Compound	Symmetry	Case	Method	Remark	Result
LaHf3Bi5	P-62m	at 3 GPa	DFT (PBE)	-	density of states within about 0.2 eV of the Fermi energy 0.489 states/eV per atom
rutile-type TeO2	-	-	PBE+D3(BJ)	doubtful	density of states within about 0.2 eV of the Fermi energy 0.043 states/eV per atom
VHfS4	P-6m2, #187	(0001)-plane biaxial strain: +1.6%	PBE+D3(BJ)	-	density of states within about 0.2 eV of the Fermi energy 0.339 states/eV per atom; electron spin polarization in an energy window around EF -50.02 %; largest local magnetic moment (spin contribution) 0.836 Bohr magnetons; E_strain 6.048 meV per atom; average in-plane stress (tensile positive) 3.148 GPa
CuMo	P4/mmm, #123	-	revPBE	-	density of states within about 0.2 eV of the Fermi energy 0.724 states/eV per atom; ⟨vF⟩ 5.549 10⁵ m/s
FeAg	R-3m	+1.6% biaxial strain in the (10-10) plane	DFT (r2SCAN)	-	density of states within about 0.2 eV of the Fermi energy 0.819 states/eV per atom; ⟨vF⟩ 4.182 10⁵ m/s; electron spin polarization in an energy window around EF -67.19 %; largest local magnetic moment (spin contribution) 3.126 Bohr magnetons
LiAg2Sb	Fm-3m	-	PBE+D3(BJ)	-	density of states within about 0.2 eV of the Fermi energy 0.117 states/eV per atom
LaYTi2O6	Fm-3m	-	DFT (PBE)	-	density of states within about 0.2 eV of the Fermi energy 0.352 states/eV per atom
CoPt2Ni2Si4	P3m1	+0.5% uniaxial strain along [0001]	DFT (PBEsol)	-	density of states within about 0.2 eV of the Fermi energy 0.478 states/eV per atom; E_strain 0.102 meV per atom; uniaxial stress σ (positive in tension) 0.733 GPa